{"compound": "WMo2Si6", "space_group": "C222", "method": "DFT-r2SCAN", "elastic constant (C44) [GPa]": 156, "elastic constant (C55) [GPa]": 157, "elastic constant (C66) [GPa]": 186}
{"compound": "BaW2TeO9", "space_group": "P21", "method": "DFT-r2SCAN", "elastic constant (C44) [GPa]": 40.7, "elastic constant (C55) [GPa]": 30.9, "elastic constant (C66) [GPa]": 33.0, "elastic constant (C15) [GPa]": 0.8, "elastic constant (C25) [GPa]": 0.5, "elastic constant (C35) [GPa]": -0.6}
{"compound": "La3Mg2Pt3In", "space_group": "Amm2, #38", "method": "DFT-r2SCAN", "elastic constant (C11) [GPa]": 121, "elastic constant (C12) [GPa]": 69.7, "elastic constant (C13) [GPa]": 72.5, "elastic constant (C22) [GPa]": 109, "elastic constant (C23) [GPa]": 54.4, "elastic constant (C33) [GPa]": 112}
{"compound": "Pt4Ag5", "space_group": "Cm, #8", "method": "DFT-r2SCAN", "elastic constant (C11) [GPa]": 233, "elastic constant (C12) [GPa]": 108, "elastic constant (C13) [GPa]": 122, "elastic constant (C22) [GPa]": 267, "elastic constant (C23) [GPa]": 128, "elastic constant (C33) [GPa]": 217}
{"compound": "Ba2CuAu", "space_group": "Pmc21, #26", "method": "DFT-r2SCAN", "elastic constant (C44) [GPa]": 13.8, "elastic constant (C55) [GPa]": 12.2, "elastic constant (C66) [GPa]": 15.4}
{"compound": "NiPtCuGa", "space_group": "F-43m", "method": "DFT-r2SCAN", "remark": "elastically unstable", "elastic constant (C11) [GPa]": 135, "elastic constant (C12) [GPa]": 226, "elastic constant (C44) [GPa]": 90.3}
{"compound": "CaPdSn2", "space_group": "Cmcm, #63", "method": "DFT-r2SCAN", "elastic constant (C44) [GPa]": 18.0, "elastic constant (C55) [GPa]": 52.1, "elastic constant (C66) [GPa]": 21.9}
{"compound": "YOs2Si2", "space_group": "I4/mmm", "method": "DFT-r2SCAN", "elastic constant (C11) [GPa]": 302, "elastic constant (C12) [GPa]": 104, "elastic constant (C13) [GPa]": 128, "elastic constant (C33) [GPa]": 262, "elastic constant (C44) [GPa]": 90.8, "elastic constant (C66) [GPa]": 119}